Simulation summary

We ran r²SCAN on Ba2Y2CuPtO8 (Pnma) and found that its me* along b is 13 m0.
When PtICl3 (No. 12) is calculated with r²SCAN+rVV10, the me* along b is 0.39 m0, the me* at 21° from [101] is 0.77 m0 and the me* at 6° from [10−1] is 0.85 m0.
When C6H14N4 (No. 15) is calculated with r²SCAN+rVV10, the effective mass mn* for electrons 10° away from the c axis is 2.5 m0, the me* along b is 7.5 m0 and the electron eff. mass (10° off the (100) normal) is 8.5 m0.
When RaGdAgS3 (No. 12) is calculated with r²SCAN+rVV10, the me* along b is 0.34 m0, the electron effective mass along c is 0.43 m0 and the me* (⊥ bc) is 1.2 m0.
When YIn2GaBr6 (R3) is calculated with r²SCAN+rVV10, the in-plane electron effective mass m*ab is 3.1 m0 and the electron effective mass along c is 0.81 m0.
We ran r²SCAN+rVV10 on TlSnBr3 (No. 161) and found that its in-plane electron effective mass m*ab is 0.78 m0 and its electron effective mass along c is 0.96 m0.
We ran r²SCAN on Rb2Pd(NO2)2Cl2 (No. 64) and found that its electron effective mass along c is 2.1 m0, its me* along b is 2.3 m0 and its electron effective mass along [100] is 3.7 m0.
We ran r²SCAN+rVV10 on Na2Sn3Br8 (No. 12) and found that its me* along b is 0.36 m0, its effective mass mn* for electrons 5° away from the c axis is 0.45 m0 and its electron eff. mass (5° off the (100) normal) is 1.7 m0.
We ran r²SCAN on BaVS3 (Cc) and found that its me* along b is 2.1 m0, its me* at 9° from [10−1] is 4.5 m0 and its me* at 18° from [101] is 5.6 m0.
We ran r²SCAN on CaCuTeF (P4/nmm) and found that its in-plane electron effective mass m*ab is 1.2 m0 and its electron effective mass along c is 0.99 m0.
We ran r²SCAN+rVV10 on KLiGa2Br8 (No. 148) and found that its in-plane electron effective mass m*ab is 0.46 m0 and its electron effective mass along c is 0.68 m0.
When SrCuHg2F8 (No. 2) is calculated with r²SCAN, the me* at 22° from [1−10] is 0.49 m0, the me* at 8° from [111] is 0.76 m0 and the me* at 5° from [11−1] is 0.99 m0.
We ran r²SCAN+rVV10 on Fr2NiSe2 (Immm) and found that its me* along b is 1.2 m0, its electron effective mass along [100] is 1.3 m0 and its electron effective mass along c is 3.5 m0.
When C12H6N2O2S2 (No. 14) is calculated with r²SCAN+rVV10, the me* along b is 1.0 m0 and the me* at 29° from [101] is 19 m0.
We ran r²SCAN on Bi2ZnTiO6 (bismuth zinc titanate) (No. 38) and found that its electron effective mass along [100] is 0.43 m0, its me* along b is 0.52 m0 and its electron effective mass along c is 0.58 m0.
When LiAg2PO4 (I-4) is calculated with r²SCAN, the in-plane electron effective mass m*ab is 0.46 m0 and the electron effective mass along c is 0.55 m0.
When Cs2PbFeBr6 (Immm) is calculated with r²SCAN+U+rVV10, the electron effective mass along [100] is 1.2 m0, the electron effective mass along c is 1.7 m0 and the me* along b is 2.0 m0.
When NaLiCd2Cl6 (R3) is calculated with r²SCAN, the in-plane electron effective mass m*ab is 0.48 m0 and the electron effective mass along c is 0.42 m0.
When Li4TmY3Te8 (No. 166) is calculated with r²SCAN+rVV10, the in-plane electron effective mass m*ab is 0.41 m0 and the electron effective mass along c is 0.54 m0.
We ran r²SCAN+U on Fe2WO6 (Pnnm) and found that its me* along b is 2.4 m0, its electron effective mass along [100] is 3.0 m0 and its electron effective mass along c is 3.7 m0.
When Rb3PmAc2Se6 (No. 12) is calculated with r²SCAN+rVV10, the me* along b is 0.50 m0, the electron eff. mass (5° off the (100) normal) is 0.54 m0 and the effective mass mn* for electrons 5° away from the c axis is 0.67 m0.
We ran r²SCAN on Na3Mn2TaSe6 (C2/m) and found that its electron effective mass along [100] is 0.60 m0, its me* along b is 0.66 m0 and its electron effective mass perpendicular to the ab plane is 6.0 m0.
We ran r²SCAN on Ba3BN3 (No. 123) and found that its in-plane electron effective mass m*ab is 0.33 m0 and its electron effective mass along c is 1.4 m0.
When RbMg4AsP2 (P4/mmm) is calculated with r²SCAN+rVV10, the in-plane electron effective mass m*ab is 0.34 m0 and the electron effective mass along c is 0.52 m0.